Computed values

- Hg7Se3Te4 (Cm), Ag substituting for Hg (site 6 of 7), 1 in 21: PET-MAD-S 1.6+D3(BJ) (machine-learned potential) energy of substitution 0.60 eV
- Sr$_{2}$Bi$_{2}$O$_{2}$S$_{3}$ (C2/m), Sb$_{S}$ (10-fold site), 1 of 9 replaced: DFT (r2SCAN) a 13.03 angstrom, lattice constant b 4.011 angstrom, length of lattice vector c 9.576 angstrom, average nearest-neighbor distance at the 10-coordinate dopant site 3.345 angstrom, volumetric strain based on volume per atom 2.708 %
- CoNi2 (Immm): DFT (r2SCAN) density of states within about 0.2 eV of the Fermi energy 0.785 states/eV per atom, mean Fermi velocity ⟨v$_{F}$⟩ 3.651 10⁵ m/s, spin polarization near E$_{F}$ -65.70 %, maximum site-projected spin moment 1.950 μ_B
- CaLaFe$_{2}$O$_{6}$ (R32), neutral La$_{Ca}$, calculated in a cell of 40 atoms: DFT (r2SCAN) mean outward relaxation of the nearest neighbours around the defect 0.027 angstrom, largest displacement of a host atom 0.029 angstrom
- NpSeO5 (P21/m), sheet, 1 layer: r2SCAN+D3(BJ) ionization potential 6.69 eV
- Cd$_{5}$ZnSe$_{6}$ (10$\bar{1}$0) surface (P31m), 6.4 Å thick film: PET-MAD-S 1.6 (machine-learned potential) surface energy σ 0.37 J m⁻²
- Ge$_{2}$SSe$_{3}$ (Cm), As$_{Se}$ (site 3 of 3), 8.33% As-doped: HLE17 net spin magnetisation per cell 1 μ_B, maximum site-projected spin moment 0.476 μ_B
- CaIn$_{2}$PbBr$_{6}$ (R3), neutral v$_{Br}$ (site 1 of 2), calculated in a cell of 30 atoms: hybrid DFT (HSE06) theoretical largest gap near E$_{F}$ 1.890 eV, theoretical ε(lowest unoccupied) − ε(highest occupied) 1.163 eV, net spin magnetisation per cell 1 μ_B, maximum site-projected spin moment 0.236 μ_B